Calculated properties

When zinc uranate (ZnUO₄) in Cmmm, orthorhombic is calculated with r2SCAN meta-GGA, the energy above the convex hull is 0.0 meV per atom, the cohesive energy is 5.76 eV atom⁻¹, the crystal density is 8.13 g/cm^3 and the spin-orbit-corrected formation energy per atom is -2.746 eV atom⁻¹.
We ran HSE06 hybrid DFT on K₃InSi₂O₇ in P6₃/mmc, hexagonal and found that its calculated smallest direct gap is 4.98 eV and its calculated band-gap energy (incl. SOC) is 4.98 eV.
We ran r2SCAN meta-GGA on Ti₂IrPd₅ in Pbam, orthorhombic and found that its σ_abs/V for a small spherical nanoparticle in water at λ = 400–700 nm is 7.7 μm²/μm³ and its σ_abs/V for a small spherical nanoparticle in water at λ = 700–1350 nm is 2.1 μm²/μm³.
When NbAu₄Zn in P4/mmm, tetragonal is calculated with r2SCAN meta-GGA, the formation energy is -0.16 eV atom⁻¹.
When La5V2O12 in C2 is calculated with r²SCAN+U shifted to the HSE06 gap, the direct optical absorption onset E_onset at 1 μm⁻¹ is 3.00 eV, the calculated offset of the absorption onset above the band gap is 0.13 eV, the direct optical absorption onset E_onset at 10 μm⁻¹ is 3.08 eV, the direct optical absorption coefficient α at λ = 589 nm is 0.00 per μm and the ideal solar cell efficiency η (thickness L = 0.5 μm, direct absorption) is 2.2 %.
We ran r²SCAN+U+rVV10 on KMnBr2Cl in P4/mmm and found that its electron density-of-states effective mass is 0.34 m0, its effective density of states at the conduction band edge at 300 K is 4.9e+18 per cm³, its energy of the next same-spin conduction band above the lowest conduction band is 0.39 eV, its mh* is 1.5 m0, its hole DOS mass mdh is 6.0 m0 and its valence-band effective DOS at 300 K is 3.7e+20 per cm³.
We ran r2SCAN meta-GGA on LiLaTl₂ in Fm3̄m, cubic and found that its avg. Bader charge (Li) is 0.87 e, its avg. Bader charge (La) is 1.32 e and its avg. Bader charge (Tl) is -1.10 e.
We ran r²SCAN+rVV10 shifted to the HSE06 gap on LiUCl₆ in C2, monoclinic and found that its direct optical absorption onset E_onset at 1 μm⁻¹ is 4.58 eV, its calculated offset of the absorption onset above the band gap is 1.06 eV, its direct optical absorption onset E_onset at 10 μm⁻¹ is 4.75 eV, its direct optical absorption coefficient α at λ = 589 nm is 0.00 per μm and its ideal solar cell efficiency η (thickness L = 0.5 μm, direct absorption) is 0.2 %.
When Cr₂CAs in P6₃/mmc, hexagonal is calculated with r2SCAN meta-GGA, the spectral position of the reflectivity minimum is 430 nm and the reflectivity at the bottom of the spectral dip is 44 %.
We ran r2SCAN meta-GGA on La₈NiAg₂ in C2/m, monoclinic and found that its bandwidth of hyperbolic dispersion is 0.00 eV and its average imaginary part of the interband relative permittivity (800–2500 nm) is 56.
We ran r2SCAN meta-GGA on Na2N2F in R-3m and found that its formation energy is -1.25 eV atom⁻¹.
We ran r2SCAN meta-GGA on Sc2Se2S in Immm and found that its average atomic basin volume of scandium from Bader analysis is 10.5 Å³, its average atomic basin volume of selenium from Bader analysis is 32.2 Å³ and its average atomic basin volume of sulfur from Bader analysis is 30.5 Å³.